First-principles data

According to DFT (r2SCAN), InCdTiCl6 (space group P312) has a V/N of 28.8 Å³/atom.
At the DFT-PBEsol level, S on the Cl site (S(Cl)) in a sheet of InAlCl6 (1 in every 24 substituted) shows an E_vac − E_VBM of 7.46 eV.
According to r2SCAN+SOC, the (100) facet of Ag8Ga (space group I4/mmm) (t_film = 8.5 Å) (remark: doubtful: it includes the strain energy of another functional's geometry) has a specific surface energy of 1.06 J m-2.
According to hybrid DFT (HSE06), Rh2B (space group Pnma) (remark: doubtful: it includes the strain energy of another functional's geometry) has a formation energy from the elements of -0.32 eV/atom.